Simulation summary

## beta-Si3N4 (P63/m), vanadium (V, which isn't a vacancy) on Si's site, net spin 2 μB at charge -1 and 3 μB at charge -2
HISS results
remark: such values missed their lab check
emission FWHM at 0 K for hole capture in charge state -2: 0.61 eV

## polar Pca2₁ HfO2 with cation-site fractions of 3.12% La and 3.12% Nb, stress-free, one quasi-random Hf30LaNbO64 cell, uniform polarization reversal with oxygen crossing the cation planes, through Pbcm
r2SCAN+rVV10 results
remark: this method missed its lab check; real films switch at far lower fields
Ec (intrinsic, max. path slope, forward): 17.8 MV/cm
Ec (intrinsic, max. path slope, backward): 18.2 MV/cm

## titanium disilicide (TiSi2) (Cmcm, orthorhombic), Si-site Al, the 4c Si site whose nearest neighbor is Si at 2.51 Å
RPBE + defect scattering theory results
remark: not checked against measurements
direction-averaged residual resistivity per atomic percent in the dilute limit: 4.15 μΩ cm per at.%

## AlCl3/diamond(100)-2×1 (bare, symmetric dimers), coverage 0.99 per nm², intact
r2SCAN+rVV10 results
remark: a lower magnetic state wasn't used; partly dissociated, with a bond stretched by over 18%
net QTAIM charge of the adsorbate: 0.43 e
adsorption-induced vacuum level shift: 0.25 eV

## Ge–H bond oxidation in GeH3-H by aqueous H2O2, 3 further explicit waters, etchant at 1 mol/L, one-step oxidation
PBE0-D3(BJ)/SMD//B3LYP-D4 results
remark: this method missed its lab check; the change with temperature is unreliable; B3LYP-D4 and ωB97M-V disagree, so the saddle may be misplaced; ωB97M-V's barriers for Ge and SiGe are far above those from measured etch rates
log10 of the Eyring rate constant per bond (s⁻¹) at 80 °C and 1 M etchant: -7.7

## a-SiO2 with a surface OH coverage of 4.1 per nm², reaction O-H* + HfCp(NMe2)3 → O-Hf(C5H5)(NMe2)2* + HNMe2 (HfCp(NMe2)3 = (cyclopentadienyl)tris(dimethylamido)hafnium) at a full inhibitor layer of acetic acid (bound by AcOH + OH* → C2H3O2* + H2O; 3.4 per nm²), 1.45 nm² cell
optB88-vdW//r2SCAN+rVV10 results
remark: not checked against measurements; one patch of a glass that a learned potential made; the slab has a lower form
final-state energy with products adsorbed, relative to reactants at infinite separation: -0.45 eV
overall energy change of reaction from isolated reactants to isolated products: -0.47 eV

## Al-doped polar orthorhombic (Pca2_1) ZrO2 with Al on 6.25% of cation sites, compensating vacancies on 1.56% and uncompensated vacancies on 3.12% of the O sites, stress-free, one quasi-random Zr30Al2O61 cell, lowest unconstrained path found for polarization reversal in 32 formula units
r2SCAN+rVV10 results
remark: not checked against measurements; the saddle is unconfirmed; a path that begins at a vacancy wasn't tried
switching barrier Eb: 86.7 meV per formula unit

## vapor-phase elimination of atomic O from MoOBr to give MoBr
B2GP-PLYP-D3(BJ)//ωB97X-D3(BJ) results
remark: not checked against measurements
bond dissociation energy at 0 K: 6.34 eV

## pristine Cu(111) against a methylated amorphous SiO2 model of SiOCH bearing 2.8 Si-CH3 and 1.4 OH groups per nm², initial uptake of (diisopropylamino)silane after the inhibitor aniline (100 Pa; a layer with a one-molecule gap in each cell wherever it stays), precursor at 10 Pa
transition-state theory on rev-vdW-DF2//r2SCAN+rVV10 (no better than guessing on published processes) results
remark: this method missed its lab check on sticking probabilities; first steps on ideal surfaces, not a film's selectivity; one patch of a glass that a learned potential made; the slab may have a lower form; this approach missed its lab check on selectivity; uptake on Cu(111) is rough; uptake on SiOCH is rough
log10[uptake rate on Cu(111) / uptake rate on SiOCH] at 150 °C: 3.7
log10[uptake rate on Cu(111) / uptake rate on SiOCH] at 250 °C: 4.3
log10[uptake rate on Cu(111) / uptake rate on SiOCH] at 350 °C: 4.7

## O at the Mo(001)/TiN(001) coincidence interface, most stable site, one solute atom per 0.79 nm², matched at 8:9 surface cells, rotated by 45°, TiN strained by -0.7% and -0.7%
r2SCAN results
remark: an idealized interface, with no sites tried inside the TiN
minimum O-Ti distance from the solute: 1.94 angstrom
minimum O-Mo distance from the solute: 2.12 angstrom
minimum O-N distance from the solute: 2.67 angstrom
Bader partial charge of the O impurity atom: -1.24 e
Voronoi volume VV of solute O: 13.1 Å3

## bare GaN(10-10), ordered monolayer of the thiol C8H18S (R-SH → RS* + H*, R = octyl, H* on a surface anion), 2.43 molecules per nm², 2 per cell
r2SCAN+rVV10 on rev-vdW-DF2 geometries results
remark: not checked against measurements
average reaction energy per adsorbate (uncoated surface and gas as reference, negative = favourable): -3.44 eV

## vacuum-separated HfO2 (100) slab containing 6 cation planes and constructed from the antipolar orthorhombic structure (space group Pbca), indexed on a 10.0 × 5.2 × 5.0 Å cell, with 1 NH3 taken up on each face per 26 Å² cell
r2SCAN+rVV10 results
remark: not checked against measurements; sensitive to the arrangement of H; the k-mesh can miss a band edge
electron affinity E_vac − EC (bulk EC, avg. of both faces): 0.92 eV